Computed values

When the reaction O-H* + SiH3(NSi2H6) → O-SiH3* + disilazane on amorphous SiO2 with 4.1 OH per nm² (1.45 nm² cell, gas at 10 Pa) is calculated with transition-state theory on HSE06-D3(BJ)//r2SCAN+rVV10 (remark: r2SCAN+rVV10 missed its lab check on sticking probabilities; one patch of a glass that a learned potential made; the slab has a lower form), the Arrhenius activation energy at 250 °C, relative to the adsorbed state is 0.67 eV, the common logarithm of the forward reaction rate coefficient (per second, from the adsorbed state) at 250 °C is 4.6, the log10(k_−1/s⁻¹) for the reverse step at 250 °C is 1.7 and the log10 of the probability of reaction per gas-surface collision at 250 °C is -5.0.
When an O atom (bonded to 2 In and 1 Ga at 1.89 to 2.21 Å) in amorphous InGaZnO4 of low density (5.24 g/cm³) (defect-free, quenched sample 2) is calculated with r²SCAN (remark: such values missed their lab check; a learned potential made the glass), the NQCC C_Q for ¹⁷O is 6.34 MHz and the η (EFG) is 0.24.
When a vacancy on O's site in monoclinic HfO2 (space group P21/c) (threefold O site, charge +2, no free-carrier scattering, 1e20 defects/cm³, 300 K, relaxation-time approximation) is calculated with r2SCAN + T-matrix and Boltzmann transport (remark: this method missed its lab check on dopants that give free carriers; the defect's scattering is probably a little low; the host's anharmonic force constants fit less well than usual; a lower structure may have been missed; this charge state may not be the stable one), the cut-off frequency below which phonon modes account for 50% of the lattice heat conduction is 2.1 THz and the phonon mean free path at 50% cumulative thermal conductivity is 38 nm.